First-principles data

We ran r2SCAN+rVV10 on LaAg2Sb2 (Cmcm) and found that its net magnetic moment μ is 0.0 Bohr magnetons per atom.